We ran r2SCAN on RuAl (CsCl prototype), Σ5 (310)[001] symmetric tilt GB, Ta on Ru site (areal solute density 1/0.84 nm⁻²) (remark: not checked against measurements) and found that its solute-induced change in the work of separation per solute atom in the Rice-Wang model, lowest-energy site on either fracture surface (negative = embrittling) is -0.39 eV, its solute-induced change in work of separation, with the solute at its most stable site on either fracture surface is -0.07 J/m² and its free surface segregation energy E_seg (bulk RuAl substitutional reference, solute in its lowest-energy site on either fracture surface, exothermic negative) is -1.72 eV.
We ran B2GP-PLYP-D3(BJ)//ωB97X-D3(BJ) on the SiHF2⁺ + Br + 2e⁻ channel in electron ionization of gaseous SiHF2Br (remark: not checked against measurements) and found that its 0 K thermochemical threshold energy is 12.52 eV.
When HCO adsorbed on the Si-precovered (13.7 nm⁻²), Co/Si-terminated (100) surface of CoSi (1.17 nm² of surface per periodic cell) is calculated with rev-vdW-DF2 (remark: the surface itself rearranges), the Bader charge on the adsorbate (net) is -1.90 e, the adsorption-induced work function change is 0.01 eV and the maximum harmonic vibrational wavenumber of the adsorbate is 2952 cm⁻¹.
When an adlayer of atomic Si on Si-terminated CoSi2(111) (1.12 nm² cell) is calculated with rev-vdW-DF2 (remark: not checked against measurements; lies above a mixture of thinner and denser layers in rev-vdW-DF2), the average formation energy per adsorbate with respect to SiH4 and H2 gases, 2.7 adsorbates/nm² is -0.21 eV, the average formation energy per adsorbate with respect to SiH4 and H2 gases, 5.4 adsorbates/nm² is -0.11 eV, the average formation energy per adsorbate with respect to SiH4 and H2 gases, 8.1 adsorbates/nm² is -0.18 eV, the average formation energy per adsorbate with respect to SiH4 and H2 gases, 10.8 adsorbates/nm² is -0.22 eV and the average formation energy per adsorbate with respect to SiH4 and H2 gases, 13.5 adsorbates/nm² is -0.27 eV.
When the gas-phase reaction SiF3(OEt) → SiHF3 + MeCHO is calculated with transition-state theory on ωB97M-V//PBE0-D3(BJ) (remark: not checked against measurements), the log10 k_uni (s⁻¹) in the high-pressure limit at 200 °C is -20.7, the log10 k_uni (s⁻¹) in the high-pressure limit at 300 °C is -14.8 and the log10 k_uni (s⁻¹) in the high-pressure limit at 400 °C is -10.6.
When CaCu2Ge2 in I4/mmm, no. 139 is calculated with HSE06 (remark: not checked against measurements), the Sharvin conductance per unit area through the (001) plane is 0.690 ×10¹⁵ S/m², the Sharvin conductance per unit area through the (100) plane is 0.538 ×10¹⁵ S/m², the Sharvin conductance per unit area through the (110) plane is 0.541 ×10¹⁵ S/m², the Sharvin conductance per unit area through the (101) plane is 0.571 ×10¹⁵ S/m², the Sharvin conductance per unit area through the (111) plane is 0.555 ×10¹⁵ S/m² and the ⟨G/A⟩ in the ballistic limit, averaged over all plane normals is 0.598 ×10¹⁵ S/m².
We ran r2SCAN+rVV10 on In-doped wurtzite GaN with In on 8.33% of cation sites ((0001) film, εxx = εyy = -3%, single SQS cell (Ga44In4N48)) (remark: not checked against measurements) and found that its static dielectric constant perpendicular to c at fixed strain is 9.11 and its static dielectric constant parallel to c at constant strain, ε∥^S is 10.49.
When CHCHC(O)CHCCHC/Ni(111) is calculated with RPBE//rev-vdW-DF2 (remark: the same calculation in rev-vdW-DF2 missed its lab check), the formation energy relative to CH4(g), H2O(g) and H2(g) is 11.43 eV.
When gaseous SnCl(NMe2) (name: chloro(dimethylamido)tin) is calculated with B2GP-PLYP-D3(BJ)//ωB97X-D3(BJ) (remark: not checked against measurements), the vertical IP is 8.48 eV, the electron affinity (vertical) is 0.45 eV, the EA_ad is 0.79 eV and the vertical electron detachment energy of the anion is 1.43 eV.
When the gas-phase dissociative ionization e⁻ + AlMe2(PH3) → AlMe2⁺ + PH3 + 2 e⁻ is calculated with PBE0-D3(BJ)//ωB97X-D3(BJ) (remark: not checked against measurements), the 0 K thermochemical threshold energy is 6.70 eV.
When the gas-phase ligand exchange CuI + AlH3 → CuH + AlH2I is calculated with CCSD(T)//ωB97X-D3(BJ) (remark: not checked against measurements), the 298 K reaction enthalpy is 9.5 kJ/mol.
When *CH2CHC → *CHCHC + *H over Co(0001) is calculated with optB88-vdW//rev-vdW-DF2 (remark: the same calculation in rev-vdW-DF2 missed its lab check), the activation barrier relative to the adsorbed reactant is 0.50 eV.
When the gas-phase reaction Hf(nBu)(NMe2)3 → HfH(NMe2)3 + C4H8 (C4H8: 1-butene) is calculated with PBE0-D3(BJ) (remark: not checked against measurements), the ΔH_298K for the reaction is 121.2 kJ/mol and the reaction entropy change at 298 K, 1 bar is 170 J/(mol K).
When the fcc Ir(111) / 2 atomic planes of bcc Mo(110) / fcc Ir(111) junction (listed from the bottom up, matched at 15:14:15 surface cells, strained by up to 1.4%, each crystal's close-packed rows turned from the last one's by 11° then 11°, the two leads aligned) is calculated with PBEsol + Landauer transport (remark: the same calculation in r2SCAN missed its lab check on sharp joins of pure metals; an idealized interface; a layer is distorted or partly rebuilt; a lower structure may exist), the area-normalized resistance is 1.47 fΩ m², the mean electron reflection probability is 73.7 % and the Landauer conductance per unit cross-sectional area is 0.5027 ×10¹⁵ S/m².
When the gas-phase dissociative ionization e⁻ + TeH(OEt) → TeH + OEt⁺ (rearranged) + 2 e⁻ is calculated with PBE0-D3(BJ)//ωB97X-D3(BJ) (remark: not checked against measurements), the 0 K thermochemical threshold energy is 8.27 eV.
We ran PBEsol at r2SCAN's lattice on an indium–silicon defect pair (In_Hf–Si_Hf) in monoclinic HfO2 (charge -1, C1 symmetry, local vibrational mode: the highest of 2, mainly a stretch of O-Si) (remark: its lab check passed, but had no case like this) and found that its ω_harm is 932 cm⁻¹.
We ran harmonic transition-state theory on RPBE//rev-vdW-DF2 on CH3CH* + O* → CH2CH* + OH* on Ru(10-15) and found that its log10 k_fwd (s⁻¹ per site, unit coverages) at 200 °C is -5.0, its log10 k_fwd (s⁻¹ per site, unit coverages) at 300 °C is -2.1, its log10 k_fwd (s⁻¹ per site, unit coverages) at 400 °C is 0.0 and its base-10 logarithm of the per-site reverse rate constant in s⁻¹ at 300 °C and unit coverages is 1.1.
When perovskite (SrTiO3)_8 containing 4 substitutional Ca at Sr positions (one quasi-random cell, (001) film clamped to the lattice of LaNiO3, space group Pm, pseudocubic axes a ≤ b) is calculated with PBEsol (remark: not checked against measurements; for one orientation of the dopants), the cell length a is 3.796 Å, the length of lattice vector b is 3.796 Å, the c lattice parameter is 3.928 Å and the formula-unit volume is 56.59 Å3.
We ran r2SCAN + T-matrix and Boltzmann transport on Y on Ga's site in ZnInGaO4 in R3m (ordered model, neutral, 1e20 defects/cm³) (remark: this method missed its lab check; the real, disordered material conducts heat much less well) and found that its average phonon-defect scattering rate at 0.5 THz due to force-constant changes only is 0.0042 ns⁻¹, its average phonon-defect scattering rate at 1 THz due to force-constant changes only is 0.074 ns⁻¹, its average phonon-defect scattering rate at 1.5 THz due to force-constant changes only is 0.48 ns⁻¹, its average phonon-defect scattering rate at 2 THz due to force-constant changes only is 3.4 ns⁻¹, its average phonon-defect scattering rate at 3 THz due to force-constant changes only is 35 ns⁻¹ and its average phonon-defect scattering rate at 4 THz due to force-constant changes only is 36 ns⁻¹.
When a Si atom (in SiH3; bonded to 3 H, and to N of the surface) of reacted SiH4 (split into SiH3 (on N and Si) and H (on Si)) on β-Si3N4 (0001) surface without adsorbates (θ = 0.67 nm⁻²) is calculated with r2SCAN on r2SCAN+rVV10 geometries (remark: the surface is metastable, as it has a lower form; other products may be lower), the initial-state Bader charge of Si (no core hole) is 2.72 e, the net Bader charge of the core-ionized silicon atom, core-hole charge included is 1.98 e and the adsorbate Bader electron gain in the core-hole state (overstates charge transfer) is 0.55.
When the reaction Ga* + 3 F* + PEt3(g) → Ga vacancy + GaF3(PEt3)(g) at a top Ga atom (originally bonded to 3 F and 2 O) on fluorinated (010)-oriented beta-phase Ga2O3, fluorine areal density 11.6×10¹⁴ cm⁻² (simulation cell with a 1.37 nm² cross-section parallel to the surface) is calculated with ωB97M-V//r2SCAN+rVV10 (remark: not checked against measurements; the surface is metastable, as it has a lower form), the overall reaction energy per removed atom is 3.06 eV.
We ran rev-vdW-DF2//r2SCAN+rVV10 on the reaction Mo(NtBu)2(NMe2)2 → Mo(NtBu)2(NMe2)* + NMe2* (Mo(NtBu)2(NMe2)2 = bis(tert-butylimido)bis(dimethylamido)molybdenum) at a full inhibitor layer of ethanol (bound by EtOH → C2H5O* + ½ H2; 5.9 per nm²) on bare (110) face of molybdenum (cell footprint 1.54 nm²) (remark: not checked against measurements; an unconfirmed saddle; its electronic state is in doubt; the inhibitors move aside, over an unknown barrier) and found that its ETS relative to the separated reactants is 2.69 eV, its Ea from the adsorbed state is 3.34 eV and its ΔETS = ETS(with inhibitor) − ETS(without inhibitor), best site on each surface is 6.71 eV.
We ran ωB97M-V/SMD//B3LYP-D4 with no outer waters on aqueous [Ge(C3H2O4)(OH)3(H2O)]⁻ (distorted octahedral, singlet, ligand bound by 2 carboxyl O; ligand, in any protonation state: malonate) and found that its HOMO energy level (E_HOMO) is -10.093 eV, its energy of the lowest unoccupied molecular orbital (which may be diffuse) is 0.687 eV, its gas-to-solution transfer energy (continuum solvent model) is -293.7 kJ/mol and its magnitude of the dipole moment with the center of mass as origin is 7.10 D.
When the Σ5 (210)[001] symmetric tilt grain boundary in diamond-cubic Si is calculated with RPA (remark: not checked against measurements; a coarse k-mesh), the GBE (grain boundary energy) is 0.448 J/m².